First-principles data

RbSnBr3 (space group Pm-3m) | DFT (r2SCAN) (remark: doubtful: it includes the strain energy of another functional's geometry) | formation energy: -1.4 eV per atom
InGaSe2, freestanding sheet, double layer, interlayer rotation 180°, Se–Se eclipsed across the interface | DFT (LDA) (remark: doubtful) | electron affinity: 4.7 eV
PbSiGe2 (space group #160) | DFT-PBEsol | volume: 26 Å³ per atom
Bi2Se2Te, freestanding sheet | PBE+D3(BJ) | formation energy: -0.2 eV per atom